Simulation summary

Task: estimate the DFT-r2SCAN result for a film with its surfaces parallel to the (001) planes of BaMg₂Au (roughly 13 angstroms thick, using the ordered phase's crystallographic axes, outermost magnesium atoms replaced by cadmium).
Answer: workfunction 3.4 eV

Q: What does DFT-r2SCAN give for substitutional copper on the nickel site (CuNi) in rhombohedral nickel selenide (NiSe) (space group #166) (1-in-14 replacement)?
A: The near-Fermi-level density of states (DOS, window half-width ≈ 0.4 eV) is 0.732 states/eV per atom.

Task: estimate the rVV10 result for a 2D sheet of triclinic LiInI₄O₁₂ (space group #2) (2 monolayers).
Answer: E_vac − E_CBM 4.1 eV

Task: estimate the DFT-HSE06 result for a (10-10) film of Sc6MnAs2 (about 12 Å thick (on the ordered crystal's own axes), with Hf for the outermost Sc).
Answer: calculated band gap Eg 0.0 eV

Q: What does optB88-vdW give for substitutional silicon on the germanium site (SiGe) in hexagonal Hf₃Ti₂Ge₃ (space group #193) (1-in-12 replacement) (remark: doubtful: it includes the strain energy of another functional's geometry)?
A: The substitution energy E_sub is -0.3 eV.

Task: estimate the DFT-HSE06 result for the (110) face of orthorhombic MnFe₂Co (space group #25) (10.2 Å slab).
Answer: near-Fermi-level density of states (DOS, window half-width ≈ 0.2 eV) 0.258 states/eV per atom and maximum site-projected spin moment 4.111 μ_B

Q: What does DFT-r2SCAN give for the (100) face of tetragonal Y₂Rh₂Au (space group #127) (3.6 Å slab)?
A: The average distance from each atom to its closest neighbor is 2.672 angstrom, the z_max − z_min of the slab's atomic positions is 1.836 angstrom and the minimum distance between any two atoms is 2.652 angstrom.

Task: estimate the r2SCAN+D3(BJ) result for Mo2VSnS8 (space group Imm2).
Answer: E_f -0.8 eV per atom

Q: What does DFT-PBEsol give for the (100) surface of TiTa5 (space group P21/m) (10.7 Å film)?
A: The surface energy γ is 2.9 J/m2.

Q: What does DFT-HSE06 give for substitutional tellurium on the titanium site (TeTi) in ramsdellite titanium dioxide (space group #62) (1-in-16 replacement)?
A: The lattice parameter a is 9.468 angstrom, the unit-cell edge length b is 2.991 angstrom, the unit-cell parameter c is 4.946 angstrom, the avg. dopant–NN distance (6 neighbors) is 2.136 angstrom and the ΔV_atom/V_atom is 2.788 %.

Task: estimate the DFT-r2SCAN result for tetragonal MgVCo₂ (space group #123).
Answer: E_f 0.0 eV per atom

Q: What does HISS give for substitutional arsenic on the phosphorus site (As_P) (site 1 of 2) in triclinic SrV₂P₄O₁₄ (space group #2) (1-in-8 replacement)?
A: The calculated highest occupied to lowest unoccupied eigenvalue gap is 4.669 eV, the total spin magnetic moment of the cell is 8 μ_B and the maximum site-projected spin moment is 1.649 μ_B.

Q: What does DFT-r2SCAN give for substitutional sulfur on the phosphorus site (SP) (site 1 of 2) in monoclinic Mg₂Si₂P₃As (space group #5) (4.17% S doping)?
A: The lattice parameter a is 11.74 angstrom, the unit-cell edge length b is 5.749 angstrom, the unit-cell parameter c is 5.794 angstrom, the avg. dopant–NN distance (4 neighbors) is 2.453 angstrom and the ΔV_atom/V_atom is -0.289 %.

Task: estimate the DFT-r2SCAN result for trigonal Zr₃MoAl₂N₂ (space group #156).
Answer: near-Fermi-level density of states (DOS, window half-width ≈ 0.2 eV) 0.373 states/eV per atom

Task: estimate the PET-OMat-S (machine-learned potential) result for substitutional nickel on the palladium site (NiPd) in tetragonal Zr₂PdAu₃ (space group #99) (1-in-4 replacement).
Answer: substitution energy E_sub 0.8 eV

Q: What does DFT-PBEsol give for In substituting for Si in Ti5Ge2Si (space group Fmmm) (1 in 4)?
A: The substitution energy E_sub is 1.7 eV.

Task: estimate the PET-OMat-S+D3(BJ) (machine-learned potential) result for a neutral phosphorus self-interstitial (Pᵢ) in tetragonal ordered AlP₀.₈Sb₀.₂ (space group #82) (40-atom supercell, referenced to the pure elements).
Answer: E_f 2.5 eV

Task: estimate the DFT-r2SCAN result for monoclinic BaMgAu₂Zn (space group #5).
Answer: volume per atom 24 Å³/atom

Task: estimate the MS-PBEl result for tetragonal Fe₅Al₃B₂ (space group #127).
Answer: near-Fermi-level density of states (DOS, window half-width ≈ 0.4 eV) 0.550 states/eV per atom, spin polarisation near the Fermi level -50.52 % and maximum site-projected spin moment 1.383 μ_B

Q: What does DFT-r2SCAN give for the (010) face of monoclinic GeSiC (space group #8) (8.3 Å slab)?
A: The calculated band gap Eg is 0.0 eV.

Q: What does DFT-r2SCAN give for the (110) face of tetragonal Nb₂MoCo (space group #123) (8.9 Å slab) (remark: doubtful)?
A: The workfunction is 4.6 eV.

Q: What does SG4 give for a 2D sheet of TaMoSe₄?
A: The E_vac − E_CBM is 5.1 eV.

Task: estimate the PBEsol+D3 result for a neutral vacancy on the boron sublattice (VB) in rhombohedral Ga₄BP₅ (space group #160) (40-site supercell) (remark: doubtful: the moment doesn't fit the electron count, so bands are partly filled on this k-mesh).
Answer: total spin magnetic moment of the cell 0.555 μ_B and maximum site-projected spin moment 0.048 μ_B

Q: What does DFT (LDA) give for Mg6BiSbN (space group F-43m)?
A: The volume per atom is 19 Å³/atom.